First-principles data

r2SCAN meta-GGA gives a (130) slab of orthorhombic ScIrZn (space group Cmcm) a surface energy σ of 1.40 J/m².